Simulation summary

Compound & Symmetry & System & Method & Mean radial displacement of the defect's first coordination shell (positive outward) [Å] & Largest host-atom relaxation distance [Å] \\
\hline
Al$_3$Zn$_4$CuLa$_2$ & P$\bar{4}$m2, tetragonal & neutral Cu-on-Al antisite defect (Cu$_\text{Al}$) (5-fold site), 30-atom cell & r²SCAN & -0.053 & 0.245 \\
Sc3As2 & Pnma & neutral As vacancy (7-fold site), 40-atom cell & r²SCAN & -0.008 & 0.071 \\
BaSb & P$\bar{6}$2m, hexagonal & neutral vacant Ba site (Va$_\text{Ba}$) (site 2 of 2), 36-atom cell & r²SCAN & 0.143 & 0.243 \\
Ta$_2$Ba$_3$O$_7$ & I4/mmm, tetragonal & neutral vacant O site (Va$_\text{O}$) (site 3 of 3), 24-atom cell & r²SCAN & -0.073 & 0.139 \\